First-principles data

Crystal, Case, Functional, Remark, "ΔE_seg for the preferred segregation site, vs an interstitial site in bulk WSi2 (<0 = bound) [eV]"
interstitial boron at the (114)/[1-10] symmetric tilt boundary in WSi2 (C11b structure), one solute atom per 0.82 nm², RPBE, not checked against measurements, -1.79